Calculated properties

| Crystal | System | Method | Remark | Core-level Zr 3d5/2 binding-energy shift (relative to the substrate's own line) [eV] |
|---|---|---|---|---|
| clean (-111) face of ZrO2 in the monoclinic phase | surface Zr atom (bonded to 6 O, and to C of the adsorbate; 1.4 Å below the adsorbate-free surface's top heavy atom) beside intact adsorbed GaMe3, surface coverage 0.75 nm⁻² | PBEsol ΔSCF on r2SCAN+rVV10 geometries | its lab check passed, but had no case like this; less sure for a transition metal in a compound | 0.16 |